First-principles data

Crystal & Space group & Functional & ε″ (interband, 3 eV) & ε″ (interband, 5 eV) \\
\hline
Y3RuIn & Fmmm & DFT (r2SCAN) & 14 & 7.5 \\